Simulation summary

- monoclinic ordered Hf0.25Zr0.75O2 [Pm]: GGA-PBE volume 21.4 Å³ per atom